{"compound": "molybdenum phosphide (MoP2)", "space_group": "Cmc21, no. 36", "system": "at 12 GPa", "method": "rev-vdW-DF2", "density of states within about 0.2 eV of the Fermi level [states/eV per atom]": 0.160}
{"compound": "Cs-Rb-K-Bi compound Cs4RbKBi2", "space_group": "P-62m, no. 189", "method": "PBEsol", "volume [Å³/atom]": 52}
{"compound": "LaLuSi2", "space_group": "Amm2", "method": "PBEsol", "density of states within about 0.2 eV of the Fermi level [states/eV per atom]": 0.688, "mean Fermi velocity [10⁵ m/s]": 3.234, "shear modulus (Hill average) [GPa]": 50.08, "Young's modulus (Hill average) [GPa]": 125.4, "Poisson's ratio (Hill average)": 0.252, "longitudinal speed of sound in a polycrystal [km/s]": 4.682}
{"compound": "C10H4Cl4N2O2", "space_group": "C2/c, no. 15", "system": "at 1.5 GPa", "method": "r2SCAN+D3(BJ)", "calculated smallest direct gap [eV]": 2.904}
{"compound": "Ag-Ni-In compound Ag12NiIn3", "space_group": "P4/mmm, no. 123", "system": "[001] axis strained uniaxially by +2.4%", "method": "r²SCAN", "density of states within about 0.4 eV of the Fermi level [states/eV per atom]": 0.342, "energy relative to the unstrained cell [meV/atom]": 1.461, "uniaxial stress, positive in tension [GPa]": 1.202}
{"compound": "O1-NiO2", "space_group": "P-3m1, no. 164", "system": "[1-100] axis strained uniaxially by -1.6%", "method": "optB88-vdW", "remark": "doubtful: it relaxed to a cell whose proportions differ from the given one's by over 8%", "electron effective mass [m_e]": 0.77}
{"compound": "calcium lanthanum iron germanide (CaLaFe4Ge4)", "space_group": "P4/mmm, no. 123", "method": "PBEsol", "volume [Å³/atom]": 16}
{"compound": "La4PSbAs2", "space_group": "Cmmm", "method": "PBEsol", "volume [Å³/atom]": 29}
{"compound": "ZrNI", "space_group": "P4/nmm, no. 129", "method": "rev-vdW-DF2", "formation energy [eV/atom]": -1.6}
{"compound": "lanthanum silver oxide (LaAg2O4)", "space_group": "I41/a, no. 88", "system": "-1.5% (001) biaxial strain", "method": "PET-MAD-S 1.6+D3(BJ) (machine-learned potential)", "energy relative to the unstrained cell [meV/atom]": 3.238, "mean in-plane stress, positive in tension [GPa]": -2.595}
{"compound": "hafnium gold bismuth antimonide (Hf4Au4BiSb3)", "space_group": "Fmm2, no. 42", "method": "MACE-MPA-0 (machine-learned potential)", "remark": "doubtful: it includes the strain energy of another functional's geometry", "formation energy [eV/atom]": -0.3}
{"compound": "Hf4B2GeZn", "space_group": "P-6m2", "method": "HSE06", "density of states within about 0.2 eV of the Fermi level [states/eV per atom]": 0.409}